Calculated properties

Rh(acac)(CO)$_{2}$/purge/O$_{2}$/purge/CH$_{3}$OH/purge sequence for thermal ALD of Rh on Rh(111), doses: 10 Pa for 2 s then 100 Pa for 10 s then 100 Pa for 10 s, with 5 s purges, acac: acetylacetonate; a mean-field microkinetic model on optB88-vdW//rev-vdW-DF2 (worse than guessing on published processes) (remark: this model missed its lab check; depends on steps whose barriers are unknown; the model has no sink for the precursor's carbon, so any that stays limits growth); lowest temperature of the ALD window (scanned from 50 to 400 °C): 125 °C
polar o-HfO$_{2}$ with 18.8% of the cations replaced by Dy and 4.69% of the O sites left vacant as compensation, fully relaxed Hf$_{26}$Dy$_{6}$O$_{61}$ supercell, one special quasi-random structure; r²SCAN (remark: not checked against measurements; the polar phase is strongly distorted; 4f levels left out); calculated band gap (counting any defect levels): 4.42 eV
tetragonal (P42/nmc) ZrO2 with Y on 12.5% of the cation sites and compensating vacancies on 3.12% of the O sites, with the dopants clustered on neighbouring sites, Zr$_{28}$Y$_{4}$O$_{62}$ supercell, zero stress; HSE06 (remark: the same calculation in r2SCAN+rVV10 missed its lab check); mean static permittivity (at fixed strain): 53.8; lowest principal static permittivity (at fixed strain): 21.1; middle principal static permittivity (at fixed strain): 58.2; highest principal static permittivity (at fixed strain): 82.2
NH3 adsorbed on bare Ru(10-10), coverage 1.09 per nm², intact; rev-vdW-DF2; shortest bond from adsorbate N to surface Ru: 2.19 Å
anatase TiO$_{2}$ co-doped with 2 Sc and 1 Mo on Ti sites per 8 formula units, most stable configuration found, cell and ions fully relaxed, Cm symmetry; r²SCAN+rVV10 (remark: not checked against measurements); shortest lattice constant: 3.814 Å; middle lattice constant: 3.821 Å; longest lattice constant: 9.813 Å; volume per formula unit: 35.75 Å³; largest displacement from an ideal site: 0.16 Å
gas-phase ion-pair formation e⁻ + MoO2Cl(OMe) → MoO2Cl⁻ + OCH3⁺ (rearranged) + e⁻; r²SCAN-D4//ωB97X-D3(BJ) (remark: not checked against measurements; a ground state's spin is unsure); thermochemical threshold energy at 0 K: 9.29 eV
the reaction CH3OH* → CH2OH* + H* on Ni-terminated δ-Ni2Si(100) (axes b < a < c); r²SCAN+rVV10//rev-vdW-DF2 (remark: the same calculation in rev-vdW-DF2 missed its lab check); activation barrier from the adsorbed reactant: 0.93 eV; energy of the transition state relative to the gas-phase reactant: -0.07 eV
the gas-phase ion-pair formation e⁻ + Mo(NMe2)2 → Mo(NMe2)⁺ + NMe2⁻ + e⁻; r²SCAN-D4//ωB97X-D3(BJ) (remark: not checked against measurements); thermochemical threshold energy at 0 K: 8.69 eV
gas-phase fragmentation of the SnF$_{2}$I⁻ anion to F⁻ and neutral SnFI; ωB97M-V//ωB97X-D3(BJ) (remark: not checked against measurements); dissociation energy at 0 K: 3.66 eV
AlSb (F$\bar{4}$3m, no. 216), CTB on (111), rotation twin, 3% tensile strain normal to the plane, including the work done against that constant stress; LDA on r²SCAN geometries; step in an electron's potential energy across the fault (going towards the cation face): 0.001 eV
Al$_{3}$Nb (I4/mmm, no. 139), point defect $\mathrm{Nb_{Al}}$, Wyckoff site of multiplicity 2 (4/mmm) in the D022-ordered structure; RPBE + dilute-defect thermodynamics (remark: not checked against measurements); effective (Arrhenius) formation energy at 300 °C (stoichiometric crystal): 1.62 eV; effective (Arrhenius) formation energy at 300 °C (0.2 at.% excess Al): 3.78 eV; effective (Arrhenius) formation energy at 300 °C (0.2 at.% excess Nb): 0.00 eV
Al(100) + 0.8 H/nm² (adsorbed on the bare surface), removal of one surface atom as Al(g), A = 1.27 nm² per surface cell; r²SCAN+rVV10 (remark: not checked against measurements; an upper bound); removal energy (at the easiest site found, with any ligands taken from the surface): 4.22 eV
gas-phase reaction InH2(NiPr2) → InH2(NHiPr) + propene; CCSD(T)//PBE0-D3(BJ) (remark: not checked against measurements); reaction enthalpy at 298 K: 65.1 kJ/mol
vapor-phase ligand metathesis of SiHCl$_{3}$ with Al(CH$_{3}$)$_{3}$ giving SiCl$_{3}$CH$_{3}$ and AlH(CH$_{3}$)$_{2}$; CCSD(T)//ωB97X-D3(BJ) (remark: not checked against measurements); activation enthalpy at 298 K (from separated reactants, singlet path): 82.9 kJ/mol
RuAl (Pm$\bar{3}$m, no. 221), fluorine trapped by the aluminum vacancy, F coordinated by 2 Al and 2 Ru, one Ru displaced from its lattice site onto the Al sublattice; r²SCAN (remark: not checked against measurements; the lone vacancy reconstructs, with one Ru atom moved from its own site to a site of Al); binding energy of interstitial F to the vacancy (positive if they attract, without zero-point energy): 3.09 eV; binding energy of interstitial F to the vacancy (positive if they attract, with zero-point energy): 3.12 eV
AlClF$_{2}$(ads) → AlClF(ads) + F(ads) on NiAl(110) with mixed Al/Ni termination; rev-vdW-DF2 (remark: this method missed its lab check); activation barrier from the adsorbed reactant: 0.78 eV; energy of the transition state relative to the gas-phase reactant: -1.12 eV
aqueous cleavage of the Si-Si bond of SiH3-SiH3 (a cluster model of silicon) by F⁻, associative attack at 1 molar etchant, with 3 more water molecules included explicitly; r²SCAN-D4/SMD//B3LYP-D4 (remark: this method missed its lab check); Gibbs energy barrier at 25 °C (largest rise from the reactants or any minimum reached first): 93.9 kJ/mol; log10 of the Eyring rate per bond in s⁻¹ (25 °C, 1 mol/L of etchant): -3.7
AlMe2Cl adsorbed on bare monoclinic HfO2(-111), coverage 0.76 per nm², intact; r²SCAN+rVV10 (remark: not checked against measurements; counts from the monomer, though the vapour can be largely dimers); adsorption energy (negative if bound): -2.94 eV
conversion of H$_{2}$O$_{2}$ and Ge(OH)$_{3}$(OSiH$_{3}$) to Ge(OH)$_{3}$(OOH) and SiH$_{3}$(OH) in an aqueous medium, undissociated solutes at 1 mol L⁻¹ in pure water, no explicit solvent molecules; ωB97M-V/SMD//B3LYP-D4 (remark: checked against only a few measurements); Gibbs energy of reaction at 25 °C: 21.6 kJ/mol; electronic energy of reaction: 23.6 kJ/mol
Al$_{6}$Re (Cmcm, no. 63); PBEsol (remark: not checked against measurements); ballistic conductance per area (across the (001) plane): 0.317 ×10¹⁵ S/m²; ballistic conductance per area (across the (100) plane): 0.184 ×10¹⁵ S/m²; ballistic conductance per area (across the (010) plane): 0.287 ×10¹⁵ S/m²; ballistic conductance per area (across the (110) plane): 0.241 ×10¹⁵ S/m²; ballistic conductance per area (across the (101) plane): 0.242 ×10¹⁵ S/m²; ballistic conductance per area (across the (011) plane): 0.283 ×10¹⁵ S/m²
antipolar orthorhombic (Pbca) HfO2 with Y on 12.5% of the cation sites, Si on 6.25% of the cation sites and compensating vacancies on 3.12% of the O sites, stress-free, one quasi-random Hf26Y4Si2O62 cell; PBEsol (remark: not checked against measurements; the polar phase is strongly distorted); energy relative to the polar Pca21 phase: -3.4 meV per formula unit
pyrrole adsorbed on α-cristobalite SiO2(101) with 4.9 single silanols per nm², coverage 0.61 per nm², intact; r²SCAN+rVV10 (remark: this method missed its lab check); adsorption energy (negative if bound): -0.76 eV
an N vacancy near the interface of Si3N4 on Si(001), 2.4 Å into the amorphous Si3N4 from interface 1, at a site bonded to 3 Si, Fermi level at the VBM of Si, against N2 molecules; r²SCAN (remark: one site in one model; not checked against measurements); formation energy (charge 0): 4.48 eV; formation energy (charge -1): 4.35 eV
gaseous LaCp, name: (cyclopentadienyl)lanthanum; CCSD(T)//ωB97X-D3(BJ) (remark: not checked against measurements; a ground state's spin is unsure; spin-contaminated); vertical electron affinity: 0.73 eV; adiabatic electron affinity: 0.77 eV
Y dopant on the Zr site at the 180° (100) domain wall in orthorhombic Pca2_1 ZrO$_{2}$, with the tetragonal pattern reversed and the polar layers in register, charge -1, defect at (0, 0, 0) of the non-polar parent's cell, one defect per 51 Å² of wall; r²SCAN+rVV10; shortest bond of Y (at its best place at the wall): 2.16 Å; Bader charge of Y (at its best place at the wall): 2.24 e; shortest bond of Y (in its preferred domain): 2.16 Å; Bader charge of Y (in its preferred domain): 2.25 e
SrTiO$_{3}$(001) (tetragonal phase, TiO$_{2}$ termination, no adsorbates), etch step CH3F(g) → CH3 (on 1 O) + F (on 1 Ti) (CH3F breaking its C-F bond), A = 1.21 nm² per surface cell; r²SCAN+rVV10; zero-point correction to the activation barrier (from the adsorbed state): -0.07 eV; zero-point correction to the transition-state energy (relative to the separated reactants): -0.02 eV; zero-point correction to the adsorption energy before reaction: 0.06 eV; zero-point correction to the reaction energy (from the separated reactants to the product): 0.07 eV
amorphous 4:2:3 indium-gallium-zinc oxide, O atom (neighbours Ga at 1.84 Å (which has 4 O), Zn at 1.87 Å (4 O), In at 2.09 Å (6 O)), no defects, quench #2, broadening = 1 eV, energy calibrated to expt. ZnO peak; r²SCAN with half a core hole (remark: such values missed their lab check; a learned potential made the glass); onset of the O K-edge absorption (where the cross-section reaches 0.25 Mb): 532.19 eV; centroid of the O K-edge absorption (over 528 to 548 eV): 539.00 eV; peak energy of the O K-edge absorption (1st of 2 peaks): 535.9 eV; peak energy of the O K-edge absorption (2nd of 2 peaks): 538.6 eV
H_i in a-In-Ga-Zn-O (In:Ga:Zn = 1:1:4), sample of 24 electron-trapping sites, Fermi energy at the conduction band edge; HSE06 (relaxed in HSE06) (remark: a learned potential made the glass); share of sites whose stable charge is +1: 96 %; share of sites whose stable charge is -1: 4 %
γ-MoC (P-6m2); PBEsol + Boltzmann transport with electron-phonon scattering (remark: the same calculation in r2SCAN missed its lab check); phonon-limited resistivity at 295 K (along a): 6.95 μΩ cm; phonon-limited resistivity at 295 K (along c): 8.44 μΩ cm; phonon-limited resistivity at 295 K (from the conductivity's mean over directions): 7.38 μΩ cm; electron mean free path at 295 K, as ρλ over the phonon-limited resistivity: 21.8 nm
clean (111) surface of copper, B atom (bonded to 3 Br, and to 3 Cu of the surface) of intact adsorbed BBr3, 1.14 nm⁻² coverage; RPBE ΔSCF on r²SCAN+rVV10 geometries (remark: its lab check passed, but had no case like this; at best metastable, as a reacted form is lower); core-level B 1s binding energy (from the Fermi level, calibrated to one measured line): 191.58 eV
gas-phase ion-pair formation e⁻ + SiH2F(NsBu2) → SiH2(NsBu2)⁺ + F⁻ + e⁻; PBE0-D3(BJ)//ωB97X-D3(BJ) (remark: not checked against measurements); thermochemical threshold energy at 0 K: 9.17 eV
Σ3 (112)[1-10] symmetric tilt grain boundary in bcc Mo; PBEsol (remark: not checked against measurements); work of separation: 5.94 J/m²